Calculated properties

LDA gives HgAs2 (space group P-3m1) a compression modulus of 51 GPa. MACE-MPA-0 (machine-learned potential) gives CaOsRuO6 (space group P312) a compression modulus of 71 GPa. PET-MAD-S 1.6 (machine-learned potential) gives NbRuRhAl (space group P4mm, No. 99) a compression modulus of 195 GPa. PBEsol predicts that TiPt2Ga (space group P63/mmc, No. 194) has a compression modulus of 202 GPa. PBEsol predicts that Ti3InB (space group Pm-3m, No. 221) has a compression modulus of 135 GPa. PET-OMat-S (machine-learned potential) predicts that MgZrNi4 (space group F-43m, No. 216) has a compression modulus of 150 GPa. PBEsol gives BeInAlSe2S2 (space group C2, No. 5) a compression modulus of 48 GPa. MACE-MPA-0 (machine-learned potential) gives Au2PdCuIn2 (space group C2, No. 5) a compression modulus of 90 GPa. MACE-MPA-0 (machine-learned potential) gives Pt5Sn2 (space group P4/mmm, No. 123) a compression modulus of 158 GPa. HISS predicts that Mg3Nb2O8 (space group C2/m, No. 12) has a compression modulus of 121 GPa. PBEsol predicts that CuPtAl2 (space group Cmmm, No. 65) (remark: doubtful: it relaxed to a cell whose proportions differ from the given one's by over 8%) has a compression modulus of 167 GPa. HSE06 predicts that CdCo2P2 (space group I4/mmm, No. 139) has a compression modulus of 179 GPa. PET-OMat-S (machine-learned potential) gives Ru3Ni (space group P-6m2, No. 187) a compression modulus of 263 GPa. PET-OMat-S (machine-learned potential) gives Zr3Au2In (space group P4/mmm) a compression modulus of 112 GPa. HSE06 predicts that Ni2AuPb (space group P4/mmm) has a compression modulus of 142 GPa. PBEsol gives V4ZnGeC2 (space group P-6m2, No. 187) a compression modulus of 186 GPa. PET-OMat-S (machine-learned potential) predicts that NiIr7 (space group Fm-3m, No. 225) has a compression modulus of 309 GPa. PET-OMat-S (machine-learned potential) predicts that PtCo2Pd (space group P4mm) has a compression modulus of 189 GPa. PBEsol gives TiWCr2 (space group Fm-3m, No. 225) a compression modulus of 240 GPa. PET-OMat-S (machine-learned potential) gives BeO2 (beryllium peroxide) (space group Pa-3, No. 205) a compression modulus of 210 GPa. PET-OMAD-S (machine-learned potential) gives MgBe2P2 (space group P-3m1, No. 164) a compression modulus of 90 GPa. HSE06 gives Ti4Ir (space group I4/m) a compression modulus of 157 GPa. PET-OMAD-S (machine-learned potential) gives BaCaS2 (space group R-3m) a compression modulus of 52 GPa. PET-OMAD-S (machine-learned potential) predicts that Nb3MoAl2C2 (space group P3m1) has a compression modulus of 167 GPa. LDA gives MgAuIn (space group F-43m, No. 216) a compression modulus of 81 GPa. PET-MAD-S 1.6 (machine-learned potential) gives Cs2SnZn2Te4 (space group C2/m, No. 12) a compression modulus of 21 GPa. MACE-MPA-0 (machine-learned potential) gives NbAuB (space group P-62m, No. 189) a compression modulus of 243 GPa. HSE06 gives Ga4Al2P5Sb (space group P3m1, No. 156) a compression modulus of 80 GPa. rVV10 predicts that Bi3ScS3Te3 (space group Pm, No. 6) has a compression modulus of 32 GPa. HSE03 gives NiCo2Si2 (space group P3m1, No. 156) a compression modulus of 216 GPa. PBEsol gives RuFeO3 (space group Amm2) (remark: not the ground state) a compression modulus of 138 GPa. MACE-MPA-0 (machine-learned potential) gives Sc2RhNi (space group P4/mmm, No. 123) a compression modulus of 123 GPa.